Simulation summary

Within HISS, Gd2 Te3 [Pnma] is found to have a calculated E_gap of 0.24 eV.

ordered Ta₀.₅Nb₀.₅W₂(112̄0) surface [P3̄m1] (6.8 Å thin film) was studied in optPBE-vdW, where its calculated E_gap equals 0.00 eV.

Within HISS+SOC, the (100) surface of Mg2LaZn4 [I4/mmm] (6.9 Å film) is found to have a calculated E_gap of 0.00 eV.

Within LDA, V2PdAg [C2/m] is found to have a calculated E_gap of 0.00 eV.

Z-phase NbCrN(101) surface (5.5 Å thin film) was studied in HISS, where its calculated E_gap equals 0.00 eV.

Within HSE06, the (010) surface of Ti3Ge [Cmcm] (9.1 Å film) is found to have a calculated E_gap of 0.00 eV.

Within HSE06, Se3 V2(110) surface [P1̄] (8.0 Å thin film) (remark: not the ground state; doubtful) is found to have a calculated E_gap of 0.90 eV.

Within PBEsol, a film, in (110) orientation, of Cu1 Ti4 Zn1 (thickness of about 10 Å, with substitution of the outermost Cu by Ag) is found to have a calculated E_gap of 0.00 eV.